Calculated properties

In$_{2}$Al$_{3}$Ga$_{3}$As$_{8}$ [C2, monoclinic]; SCAN (remark: doubtful: it includes the strain energy of another functional's geometry); formation energy referenced to the Amm2 phases of InGa$_{3}$As$_{4}$ and InAl$_{3}$As$_{4}$ 2.508 meV/atom